First-principles data

According to r2SCAN on HSE06 geometries, a P-on-N substitution in 2H-AlN (charge +3, spin 1/2, about C1 symmetry, nucleus: Al with 3 N at 1.83 to 1.86 Å and 1 P at 2.49 Å, 2.49 Å from the atom with the most spin) (remark: a lower, rearranged state exists) has a quadrupole coupling constant CQ(²⁷Al) of 19.4 MHz and a spin density integrated over the atom's Voronoi cell of 0.050 electrons.
At the HSE06 hybrid DFT level, a vacancy of Al next to a vacancy of O in θ-Al2O3 in C2/m (charge 0, spin 1/2, on the Al site with 4 O at a mean 1.77 Å and the O site with 3 Al at a mean 1.83 Å, about Cs symmetry, nucleus: Al with 4 O at 1.73 to 1.80 Å, 3.37 Å from the atom with the most spin, mean of 2 alike) shows a quadrupole coupling constant CQ(²⁷Al) of 7.82 MHz, an EFG asymmetry parameter η of 0.47 and a spin density integrated over the atom's Voronoi cell of 0.000 electrons.